Ge3IrSr (Fmm2) by rev-vdW-DF2 => electronic density of states near the Fermi level (within about 0.4 eV) 0.371 states/eV per atom
Ba2GaNbO6 (Fm-3m), biaxially strained by +3% in the (111) plane by DFT (PBEsol) => total (electronic + ionic) dielectric constant 51.1
CrNb2Zn (P4/mmm) by r2SCAN+rVV10 (remark: doubtful) => average electron speed at the Fermi level 3.616 10⁵ m/s
BaFe2C2 (I4/mmm), -1.5% biaxial strain in the (001) plane by DFT (PBEsol) => electronic density of states near the Fermi level (within about 0.2 eV) 0.786 states/eV per atom, strain energy 7.129 meV/atom, half-trace of the in-plane stress tensor (compression negative) -5.183 GPa
Cl6HgMgZn (Cm) by r2SCAN+D3(BJ) => avg. distance from Hg to its 6 NNs 2.667 Å, avg. distance from Zn to its 6 NNs 2.477 Å
HgS4SeZn4 (Imm2) by hybrid DFT (HSE06) => computed Eg (direct) 2.131 eV
ScAgCuIn (F-43m) by DFT (r2SCAN) => average volume per atom 17.7 A^3/atom
As2BK3 (C2/c) by r2SCAN+D3(BJ)-ATM => average volume per atom 30.3 A^3/atom